Computed values

According to r²SCAN, In31VN32 (space group Pm-3m, No. 221) (remark: the magnetic order is undecided) has a site magnetic moment (max.) of 1.65 Bohr magnetons, a magnetization of 0.03 T, a Fermi-level spin polarization magnitude of 79 % and an E(lowest non-FM order) − E(FM) of 0.0 meV per magnetic atom.